DFT-r2SCAN gives LuPt2Cu3 (R3m) a closest Cu–Cu contact distance of 2.45 Å, a Pt–Cu nearest-neighbor distance of 2.56 Å and a Lu–Pt nearest-neighbor distance of 2.88 Å.
DFT-r2SCAN predicts that Zr₃NiRh₂Ga₃ (P-62m) has a formation enthalpy of -0.83 eV per atom.